DFT results

wurtzite AlN with Ca on 33.3% of the cation sites and V on 16.7% of the cation sites, stress-free, one quasi-random Al24Ca16V8N48 cell, single domain / hybrid DFT (HSE06) (remark: the same calculation in r2SCAN+rVV10 missed its lab check) / piezoelectric strain coefficient d33 10.5 pm/V / piezoelectric strain coefficient d31 -6.0 pm/V / piezoelectric strain coefficient d15 -5.9 pm/V / thin-film piezoelectric coefficient d33,f along c, substrate-clamped 5.64 pm/V
alpha-quartz GeO2 [P3121], interstitial Ta / DFT (r2SCAN) / Bader charge of the Ta atom in charge state +5 3.05 e
single N atom adsorbed on Ti(0001) / DFT (PBEsol) (remark: the program warned about an electronic state) / shortest distance to an Ti atom at the transition state of the lowest-barrier hop 1.91 Å / vertical distance above the clean surface's outermost atom at the saddle of the minimum-barrier hop 0.84 Å / Hirshfeld spin moment (absolute value) of the diffusing adatom at the top of the lowest hopping barrier 0.00 μB
C54 TiSi2(001) with a flat, clean surface, primitive surface cell, with a the shortest axis and c the longest / DFT (r2SCAN) (remark: not checked against measurements; the bare face reconstructs in a wider cell) / probability of electron reflection into another band 0.12
second transition state in the aqueous oxidation of the Si-H bond of Si(OH)2F-H by H2O2, 3 further explicit waters, etchant at 1 mol/L, multistep oxidation; at this point: H-O forms, Si-H breaks, O-O breaks and 2 H transfers / ωB97M-V/SMD//B3LYP-D4 / Wiberg bond order between the central Si and the leaving H 0.61 / intrinsic atomic orbital (IAO) charge on the Si center 1.74 e / IAO atomic charge on the departing H atom -0.17 e
hydroxylated MgO(111), with 13.1 bridging OH per nm², etch step *Mg + *OH + HCl(g) → *Mg-Cl + H2O(g) (HCl turning OH into H2O), 0.91 nm² cell / r²SCAN+rVV10 (remark: not checked against measurements; a barrierless path may exist; a higher saddle may lie on the way; the saddle covers only a later part of the step; the saddle may be that of another motion) / activation barrier with respect to the path's initial configuration 0.98 eV / transition-state energy minus the sum of the isolated reactant energies -0.12 eV / ΔE_overall (maximum of later-state minus earlier-state energy, incl. desorption) 0.98 eV
polar orthorhombic (Pca21) Hf0.5Zr0.5O2 with Mg on 3.12% of the cation sites and compensating vacancies on 1.56% of the O sites, clamped to the polar phase's (111) plane at +2% biaxial strain, in its own lowest orientation, one quasi-random Zr16Hf15MgO63 cell / DFT (LDA) (remark: not checked against measurements) / shortest axis of the pseudocubic unit cell 5.042 Å / length of the middle pseudocubic axis 5.052 Å / longest cell edge in the pseudocubic setting 5.230 Å
interstitial O at the (211) twin boundary in θ-CuAl2, 2.71 solutes per nm² of boundary / PBEsol + Landauer transport (remark: the same calculation in r2SCAN missed its lab check on pure metals' clean boundaries; may include another fault beside the boundary; may not be converged) / solute-induced increase in specific grain boundary resistance 0.086 fΩ m² / specific resistance 0.953 fΩ m² / mean electron reflection probability 48.5 % / Landauer conductance per unit cross-sectional area 0.5084 ×10¹⁵ S/m²
H-covered Si(001)-2×1, reaction Si3H8(g) + H* → Si2H5* + SiH4(g) (exchange with a surface group; the molecule's Si atom gives one of its own H atoms to the leaving group, and takes the surface's) at a surface Si atom, slab model with a 2.36 nm² lateral cell / transition-state theory on RPBE//r²SCAN+rVV10 (remark: not checked against measurements) / common logarithm of the barrier-crossing frequency per free site, in s⁻¹, from the gas at 1 Torr and 400 °C -15.4 / common logarithm of the barrier-crossing frequency per free site, in s⁻¹, from the gas at 1 Torr and 600 °C -11.5 / common logarithm of the barrier-crossing frequency per free site, in s⁻¹, from the gas at 1 Torr and 800 °C -9.1 / common logarithm of the barrier-crossing frequency per free site, in s⁻¹, from the gas at 1 Torr and 1000 °C -7.4
the gas-phase dissociative electron attachment e⁻ + FeCl(CO)3 → Fe(CO)3 + Cl⁻ / r²SCAN-D4//ωB97X-D3(BJ) (remark: not checked against measurements; a ground state's spin is unsure) / thermodynamic threshold energy at 0 K -0.12 eV
CH₃CH₂CH₂ adsorbate on Ru(101̄5) / RPBE//rev-vdW-DF2 (remark: the same calculation in rev-vdW-DF2 missed its lab check) / ΔE_form (ref. CH₄(g) and H₂(g)) 2.07 eV
ZrSiO4 [I41/amd], vacancy of Si, charge -1, spin 1/2, about C1 symmetry, nucleus: O with 1 Si at 1.63 Å and 2 Zr at 2.17 to 2.23 Å, 2.67 Å from the atom with the most spin / r²SCAN on HSE06 geometries (remark: the state is in doubt) / ¹⁷O quadrupole coupling constant -2.38 MHz / Voronoi spin population of the atom 0.020 electrons
tetragonal (P42/nmc) HfO2 with Ce on 12.5% of the cation sites, with the dopants clustered on neighbouring sites, stress-free, Hf28Ce4O64 cell / DFT (PBEsol) (remark: the tetragonal cell is distorted, and is tetragonal only on average) / shortest axis of the pseudocubic unit cell 5.099 Å / length of the middle pseudocubic axis 5.099 Å / longest cell edge in the pseudocubic setting 5.224 Å
the gas-phase dissociative ionization e⁻ + WO2(OMe)2 → WO2(OMe) + OCH3⁺ (rearranged) + 2 e⁻ / PBE0-D3(BJ)//ωB97X-D3(BJ) (remark: not checked against measurements) / thermodynamic threshold energy at 0 K 11.85 eV
otherwise H-covered AlN(0001)-2×2 with N adatoms, reaction NH2* + H* → NH3(g) (recombinative desorption) at an adatom and the nearest rest atom (N-H and Al-NH2), 1.00 nm² cell / rev-vdW-DF2//r²SCAN+rVV10 (remark: r2SCAN+rVV10 missed its lab check on barriers) / activation energy 1.95 eV / Ea,rev (from adsorbed products) 0.16 eV / effective activation barrier E_eff (maximum height of any state above any preceding state, desorption included) 3.52 eV
the reaction SiIOH* → SiOH* + I* on Si-terminated tetragonal WSi2(112) / rev-vdW-DF2 (remark: not checked against measurements) / energy of reaction with all species adsorbed separately -0.20 eV
aqueous Si(OH)₃-OSiH₃ + HF₂⁻ reaction (Si–O cleavage, SiO₂ cluster model), 1 M etchant, 4 more waters treated explicitly, associative channel / r²SCAN-D4/SMD//B3LYP-D4 (remark: this method missed its lab check) / reactant-complex free energy at 25 °C, referenced to the free reactants -2.5 kJ mol⁻¹ / Gibbs free energy of the first transition state (Si-F bond formation and H transfer) relative to the separated reactants at 25 °C 39.1 kJ mol⁻¹ / ΔG of the adduct intermediate with respect to the separate reactants at 25 °C 18.9 kJ mol⁻¹ / ΔG‡ of the second TS (Si–O scission with H transfer, 25 °C) measured from the separated reactants 44.6 kJ mol⁻¹ / G_rel of the product complex (25 °C, reference: infinitely separated reactants) -1.3 kJ mol⁻¹
pyrrole adsorbed on fluorinated monoclinic HfO2(-111), with 18.3 F per nm², molecular adsorption, coverage 0.76 nm⁻² / rev-vdW-DF2//r²SCAN+rVV10 (remark: not checked against measurements; the surface is metastable, as it has a lower form; a bond of the surface opens) / adsorption energy, defined as E(adsorbate/surface) − E(surface) − E(free adsorbate) -0.61 eV
gas-phase dissociative ionization e⁻ + InMe3(SMe2) → InMe2(SMe2) + CH3⁺ + 2 e⁻ / ωB97M-V//ωB97X-D3(BJ) (remark: not checked against measurements) / thermodynamic threshold energy at 0 K 12.57 eV
rhombohedral BaTiO₃ [R3m], chromium at an interstitial site / G₀W₀@r²SCAN + r²SCAN relaxation energies (remark: a lower state may be missing; less sure for a partly filled d or f shell; an unsure finite-size correction; the carriers may be the host's own; a charge may not be stable; the host's gap is unsure; not converged with the cell's size; not checked against measurements) / (6+/5+) level relative to the valence band maximum 0.22 eV
Mo [Im3̄m], substitutional Ir on the Mo site at the 1/2⟨111⟩ screw dislocation, b = 1/2⟨111⟩, ξ ∥ ⟨111⟩, defect repeated periodically every 8.1 Å along the line / r²SCAN on PBEsol geometries (remark: this method missed its lab check in other metals) / segregation energy to the dislocation, sign chosen so that positive means attraction 0.78 eV
gallium arsenide (GaAs), defect pair of a nitrogen dopant on an arsenic site and an arsenic-on-gallium antisite, charge 0, atom: N with 3 Ga at 1.92 to 1.93 Å, part of the defect / r²SCAN ΔSCF (remark: such values missed their lab check; one k-point can split like atoms by about 0.3 eV) / N 1s binding energy minus that of nitrogen substituting for arsenic in charge state 0 -1.37 eV / N 1s BE shift due to initial-state effects, relative to the N-on-As defect at q = 0 -1.49 eV / final-state component of the N 1s CLS (vs. N_As with q = 0) 0.12 eV
an intermediate of the gas-phase ligand exchange IrF6 + Al(C2H5)3 → Ir(C2H5)F5 + Al(C2H5)2F, quartet, whose only reacting bonds are the old Ir-F and the new Al-F / ωB97X-D3(BJ) / r_Al–F (bond formed during the reaction) 1.81 Å / Mayer bond order of the new Al–F bond made by the reaction 0.70
breakup of the free negative ion Sr(O₂CH)⁻ into separated Sr and O₂CH⁻ fragments / ωB97M-V//ωB97X-D3(BJ) (remark: not checked against measurements) / D(0 K) 1.98 eV